First-principles data

Within rev-vdW-DF2, W₂SnMoSe₄Te₄ (space group Cm, #8) (under biaxial strain of +2% in the (100) plane, other dimensions fixed) is found to have an avg. NN distance rNN of 2.666 Å, a shortest bond length from Mo to its first coordination sphere of 2.591 Å and a maximum first-shell Mo–neighbour separation r_max of 3.060 Å. Ta₃C₂Si (space group P6₃/mmc, #194) ((0001)-plane biaxial strain: -1%) was studied in PET-OMat-S (machine-learned potential), where its volume per atom equals 12.8 Å3/atom. Within r2SCAN, AgAl (space group Pmmn, #59) ((010)-plane biaxial strain: +2.4%) is found to have a calculated energy band gap of 0.00 eV. Within PBE, Hf₅Nb₃N₈ (space group P2/m, #10) (under uniaxial strain of -1.5% in the [100] direction) is found to have a volume per atom of 11.3 Å3/atom. SrAg₂Ga (space group R3̄m, #166) was studied in PET-OMat-S (machine-learned potential), where its formation energy equals -0.28 eV atom⁻¹. Hf₂ZrWC₄ (space group C2/m, #12) ((100)-plane biaxial strain: -1.5%) was studied in PBEsol, where its calculated energy band gap equals 0.00 eV. An isolated sheet of TaSnS₂Se₂ (both in-plane lattice constants changed by +0.8%) was studied in LDA, where its mean density of states in a window of roughly ±0.2 eV centred on EF equals 0.401 states/eV per atom, its energy relative to the unstrained structure equals 0.880 meV per atom and its mean in-plane stress (σxx + σyy)/2 (negative in compression) equals 0.514 N/m. Within PBEsol, CdSnO3 (space group R32) (+0.75% uniaxial strain along [1-100]) is found to have an average lateral strain of -0.288 %. Within PBEsol, Co₃Ru₂PtSi₃ (space group Amm2, #38) is found to have a mean density of states in a window of roughly ±0.2 eV centred on EF of 1.010 states/eV per atom, a spin polarization around the Fermi energy of -49.14 % and a highest spin moment of any atom of 1.344 μB. Within revPBE, Cr2PtSe2Te4 (space group P3m1) is found to have a mean density of states in a window of roughly ±0.2 eV centred on EF of 0.415 states/eV per atom, a spin polarization around the Fermi energy of 38.86 % and a highest spin moment of any atom of 2.696 μB. eta-AuSn₄ (space group Ccce, #68) ((100)-plane biaxial strain: -3.6%) was studied in PET-MAD-S 1.6 (machine-learned potential), where its energy relative to the unstrained structure equals 18.60 meV per atom and its direction-averaged in-plane stress σip (positive for tension) equals -3.321 GPa. Within r2SCAN, Co2TiAl4 (space group Cm) (-1.5% uniaxial strain along [001]) is found to have a maximum first-shell Co–neighbour separation r_max of 3.136 Å and an average lateral strain of 0.516 %. Pb₂TiZrO₆ (space group Amm2, #38) was studied in MACE-MPA-0 (machine-learned potential) (remark: doubtful: it relaxed to a cell whose proportions differ from the given one's by over 8%), where its incompressibility equals 65 GPa. Measurements on PbZr0.5Ti0.5O3 (alloy) find a bulk modulus of 76 GPa (ceramic, sample possibly porous). Ta₃VO₁₀ (space group Pm, #6) (under uniaxial strain of -3% in the [010] direction) was studied in PET-OMat-S (machine-learned potential), where its energy relative to the unstrained structure equals 8.869 meV per atom and its uniaxial tensile stress (negative in compression) equals -6.806 GPa. Within PBE+D3(BJ), platinum diselenide (space group P3̄m1, #164) (keeping the PtS₂ lattice) is found to have a mean density of states in a window of roughly ±0.2 eV centred on EF of 0.281 states/eV per atom, a ⟨vF⟩ of 5.347 10⁵ m/s, a G_VRH of 64.48 GPa, a VRH Young's modulus of 169.1 GPa, an elastic stiffness constant C11 of 273.7 GPa and an elastic stiffness constant C12 of 117.4 GPa. 1T-HfSe2 (space group P-3m1) (+3% biaxial strain in the (0001) plane, other dimensions held) was studied in HSEsol, where its calculated energy band gap equals 1.07 eV. In experiments on unstrained HfSe2 (P-3m1), the band gap is 1.1 eV.